PBE predicts that CsCl in I4/mmm has a magnetic moment of 0.00 μB/atom.

PBE gives tetragonal ReZnSr₂O₆ in I4/m a magnetic moment of 0.10 μB/atom.

r2SCAN gives tetragonal Ca₂SrH₄Te in P4mm a magnetic moment of 0.00 μB/atom.

r2SCAN predicts that orthorhombic Pt₄Ti₃Sb₄ in Amm2 has a magnetic moment of 0.00 μB/atom.

r2SCAN predicts that BiCdO2F in P-1 has a magnetic moment of 0.00 μB/atom.

r2SCAN predicts that trigonal chromium(III) sulfide (remark: the magnetic order is undecided) has a magnetic moment of 0.30 μB/atom.

r²SCAN0 predicts that cubic sodium magnesium fluoride has a magnetic moment of 0.00 μB/atom.

PBE predicts that tetragonal PbI₂ (lead iodide) in I4/mcm has a magnetic moment of 0.00 μB/atom.